Compound, Space group, System, Theory, Remark, min. stable charge state [e]
monoclinic HfO2, P21/c, Ca on Hf's site next to F on O's site, HSE06, shallow levels aren't counted, -1